First-principles data

According to an optimally tuned hybrid (PBE-based), HgAl2S4 (P-42c, tetragonal) has a tuned short-range exact-exchange admixture of 34.0 % and a spatial spread of the Wannier orbital on which the hybrid functional is tuned of 1.91 Å².
According to an optimally tuned hybrid (PBE-based), K2VSbSe2S3 (Ama2, orthorhombic) has a tuned short-range exact-exchange admixture of 32.3 % and a spatial spread of the Wannier orbital on which the hybrid functional is tuned of 2.18 Å².